Simulation summary

Task: estimate the DFT-r2SCAN result for Zn_In (site 1 of 3) in In₆Rh (space group P4/mmm) (x_Zn = 8.33%).
Answer: average distance from the dopant site to its 12 nearest neighbors 3.229 angstrom and relative change in mean atomic volume -3.651 %

Task: estimate the DFT-HSE06 result for Ni_Al in AlCd₂LiSe₄ (space group I4̄) (1/5 substitution) (remark: doubtful).
Answer: computed width of the largest electronic gap close to E_F 1.436 eV